Q: What does r2SCAN meta-GGA give for Al6As5P (space group Cm)?
A: The formation energy is -0.7 eV/atom.

Task: estimate the PBE+D3(BJ) result for Li3GaAlInO6 (space group Cm).
Answer: calculated band gap 3.3 eV